Within HSE06 on r2SCAN geometries, an O atom (bonded to 3 Ga at 1.87 to 1.93 Å) in a-InGaZnO (In:Ga:Zn = 1:3:6) (undefected host, quenched structure no. 2) (remark: such values missed their lab check; a learned potential made the glass) is found to have a ¹⁷O quadrupolar coupling constant C_Q of 5.38 MHz.

The reaction TaCl5 → TaCl4* + Cl* at a full inhibitor layer of aniline (bound by aniline → C6H6N* + ½ H2; 2.0 per nm²), less one molecule per cell, on clean (110) surface of tungsten (lateral cell area 1.48 nm², under 10 Pa of gas) was studied in transition-state theory on rev-vdW-DF2//r2SCAN+rVV10 (remark: not checked against measurements; the inhibitors move aside, over an unknown barrier; with estimated vibrations), where its Arrhenius activation energy for reaction from the adsorbed state (400 °C) equals 0.10 eV, its log10[k(400 °C)/s⁻¹] for the adsorbed precursor state reacting equals 12.5, its decadic logarithm of the reverse reaction rate constant, k in s⁻¹, at 400 °C equals 12.6 and its log10 of the forward turnover frequency in s⁻¹ at 400 °C, neglecting the reverse reaction equals 4.0.

Within LAK on r2SCAN geometries, a Ga atom (neighbours O at 1.88, 1.89, 1.94 and 2.30 Å; H at 1.66 Å; nearest metal Zn at 2.96 Å; 1.66 Å from the defect) at an O vacancy holding one H (charge 0; as H on metal; the missing O was bonded to 2 Ga and 1 Zn; nearest metals Zn at 1.9 Å, Ga at 2.0 Å, Ga at 2.0 Å, Zn at 2.5 Å and Ga at 3.3 Å) in a-GaZnO (Ga:Zn = 1:2) (remark: not checked against measurements; a learned potential made the glass; it may ionize in a larger cell; the isotropic part lacks core polarization; this form is never the stable one in HSE06) is found to have an isotropic ⁶⁹Ga hyperfine interaction A_iso of 411 MHz, a smallest-magnitude principal value of the ⁶⁹Ga hyperfine tensor of 398 MHz, an intermediate-magnitude principal component of the gallium-69 hyperfine interaction of 398 MHz and a principal ⁶⁹Ga hyperfine coupling constant of largest magnitude of 436 MHz.

Within HSE06 (relaxed in HSE06), N-doped amorphous In-Zn-O (one N_O, In:Zn = 1:2) (O site whose first shell was Zn at 1.88, 1.92, 1.94 and 2.12 Å, electron chemical potential at the CBM, atomic chemical potentials set by ½N2 and ½O2) (remark: a learned potential made the glass; not checked against measurements, and a related check on crystals missed; one site in one model) is found to have a formation energy at charge +1 of 5.18 eV, a formation energy at charge 0 of 4.62 eV and a formation energy at charge -1 of 4.34 eV.

Within optB88-vdW//rev-vdW-DF2, the reaction Mo(Cp)* + H* → Mo* + CpH* on Mo(111) (remark: the same calculation in rev-vdW-DF2 missed its lab check; only an estimate, as no saddle converged) is found to have a reaction barrier referenced to the separately adsorbed reactants of 2.23 eV.

Within B3LYP-D4/C-PCM, aqueous Si(CH3)(OCH3)(CH2OC(O)(C(CH3)(=CH2)))-OCH3 (bond at the dash intact, prior to any attack) is found to have a length of the Si–O bond to the leaving group of 1.656 angstrom.

Within GGA-PBEsol, the band of the Si-H stretch of SiH bonded to three Si (2 modes per cell) at the reacting site before the step Cl* + H* → HCl(g) (at two bonded surface atoms (Si-Cl and Ge-H)) on otherwise H-covered Si(110) (1.3 nm² cell) is found to have an average bond length for the stretching mode of 1.505 angstrom.

the gas-phase reaction Ti(NEtMe)4 + NH3 → Ti(NH2)(NEtMe)3 + HNEtMe was studied in ωB97M-V//PBE0-D3(BJ) (remark: not checked against measurements; the barrier from the reactants' complex may be much higher), where its single-step enthalpy barrier at 298 K from separated reactants equals 52.7 kJ mol⁻¹, its activation Gibbs energy ΔG‡ at 298 K and 1 bar for a single step, with separated reactants as the zero of energy equals 107 kJ mol⁻¹, its activation Gibbs energy ΔG‡ at 500 K and 1 bar for a single step, with separated reactants as the zero of energy equals 143 kJ mol⁻¹ and its activation Gibbs energy ΔG‡ at 700 K and 1 bar for a single step, with separated reactants as the zero of energy equals 177 kJ mol⁻¹.

Within LAK ΔSCF on r2SCAN geometries, the metal atom (of those within 4 Å) whose 1s level changes most at interstitial H (charge +1) in amorphous InGaZnO4 quenched at 270 K/ps (remark: not checked against measurements; a learned potential made the glass; some sites include a lasting rearrangement of the glass) is found to have a site-to-site variation (1σ) in the Ga 2p core-level shift across the 12 sites where the atom in question is Ga of 0.22 eV, a site-to-site variation (1σ) in the In 3d core-level shift across the 8 sites where the atom in question is In of 0.25 eV and a site-to-site variation (1σ) in the Zn 2p core-level shift across the 12 sites where the atom in question is Zn of 0.31 eV.

Cr on C's site in 3C-SiC (F-43m) (charge +1, 3 unpaired electrons, Cr relaxed off the site, like an interstitial beside a vacancy, no free-carrier scattering) was studied in r2SCAN + T-matrix and Boltzmann transport (remark: this method missed its lab check on dopants that give free carriers; the defect's scattering is probably a little low; leaves out scattering by the defect's spin or reorientation; may not be converged in the phonon mesh; rough, as it's largely extrapolated to long waves), where its κ_ph (T = 300 K, n_def = 1 × 10²¹ cm⁻³) equals 71.3 W/(m K).

An O atom (neighbours In at 2.04 Å (which has 4 O), In at 2.07 Å (5 O), In at 2.15 Å (5 O); 2.58 Å from the defect) at an O vacancy holding one H (charge +1; as H on metal; the missing O was bonded to 3 In; nearest metals In at 2.0 Å, In at 2.3 Å, In at 2.4 Å, In at 3.1 Å and In at 3.6 Å) in a-InGaZnO (In:Ga:Zn = 10:1:1) was studied in LAK ΔSCF on r2SCAN geometries (remark: not checked against measurements; a learned potential made the glass; without the cell's charged background, about 0.2 eV higher per unit of positive charge), where its O 1s XPS binding energy shift vs. the mean over O atoms in the defect-free film equals 0.49 eV.

Within ωB97M-V//ωB97X-D3(BJ), the gas-phase dissociation MoO2(Me-amd)⁻ → MoO(Me-amd) + O⁻ (Me-amd: N,N'-dimethylacetamidinato) (remark: not checked against measurements) is found to have a dissociation energy at 0 K of 6.38 eV.